Computed values

Q: What does r2SCAN+rVV10 give for tetragonal (P42/nmc) Hf0.5Zr0.5O2 with Ge on 6.25% of the cation sites (clamped to the polar phase's (001) plane at +2% biaxial strain, in its own lowest orientation, one quasi-random Hf15Zr15Ge2O64 cell) (remark: this method missed its lab check; the tetragonal cell is distorted, and is tetragonal only on average)?
A: The film energy relative to the polar orthorhombic phase (Pca2_1) film is -6.7 meV per formula unit.